Computed values

[DFT (PBE)] Al2CS (space group R3m), (11-20) surface, 8.5 Å film: work function = 3.84 eV
[DFT (PBEsol)] InGaO3 (space group No. 148), (0001) surface plane, slab thickness = 4.7 Å: surface energy = 1.28 J/m2
[r2SCAN+D3(BJ)] TiSnS2Se2 (space group No. 156), neutral vacancy on the Se sublattice (next to 3 Ti), 24-atom simulation cell, with respect to the elemental phases: formation energy = 2.28 eV
[EAM (force field)] MgAu2Al (space group No. 194): lowest optical phonon at the zone centre (negative if imaginary) = 47.97 cm⁻¹
[PW91] Co2GeSi (space group No. 4), (100) surface plane, slab thickness = 13.6 Å (remark: doubtful: it includes the strain energy of another functional's geometry): surface energy = 1.57 J/m2
[DFT-LDA] cubic magnesium peroxide, neutral vacancy on the Mg sublattice, periodic cell with 24 atoms: net spin moment of the cell = 2 μB, largest spin moment on one atom = 0.139 μB
[PBE0@PBE] zinc blende SiGe, (110) surface plane, 11.9 Å thick hydrogen-passivated film: calculated band gap = 2.33 eV; vs experimental value: Si0.5Ge0.5 (alloy, amorphous): optical gap 1.43 eV (film, hydrogenated a-Si,Ge:H, about 50 at.% Ge, magnetron sputtered, Tauc plot)
[MACE-MPA-0 (machine-learned potential)] Si3Ge2Sn (space group No. 156), neutral Sn self-interstitial, +1% biaxial strain in the (0001) plane of the ordered structure, 24-atom supercell, referenced to the pure elements: formation energy = 2.59 eV
[DFT (PBEsol)] luzonite-type InGa3P4 (space group P-43m), Si substituting for P, 12.5% Si: calculated widest gap near the Fermi level = 0.473 eV, calculated gap between filled and empty levels = 0.000 eV
[PET-OMat-S (machine-learned potential)] Ga4Sb3As (space group No. 215): transverse speed of sound in a polycrystal = 2.390 km/s, elastic Debye temperature = 258.5 K
[DFT (PBE)] CoFe (space group Amm2), (010) surface, 8.0 Å film: surface energy = 2.29 J/m2
[DFT (PBEsol)] WMoS3Se (space group No. 8), atomically thin sheet, 2-layer-thick film (remark: doubtful): electron affinity = 4.60 eV
[vdW-DF-cx] Ta2Se5 (space group No. 12): density of states within about 0.4 eV of the Fermi level = 0.425 states/eV per atom
[r2SCAN meta-GGA] InGa3P2As2 (space group No. 42): highest zone-centre vibration of the computed cell = 354.9 cm⁻¹, energy of mixing from In2PAs and Ga2PAs in the P-4m2 structure = 13.79 meV/atom
[DFT (PBEsol)] ThAgPO (space group No. 129): density of states within about 0.4 eV of the Fermi level = 0.036 states/eV per atom
[PET-OMat-S+D3(BJ) (machine-learned potential)] CdHg2S3 (space group No. 36): transverse speed of sound in a polycrystal = 1.518 km/s, elastic Debye temperature = 172.8 K